First-principles data

Compound, Space group, Case, Functional, Frequency ω at which the normalized cumulative κL reaches 50% [cm^-1], Frequency ω at which the normalized cumulative κL reaches 90% [cm^-1]
Cd2SnGeAs4, I-4, at 600 K, r²SCAN+rVV10, 26, 79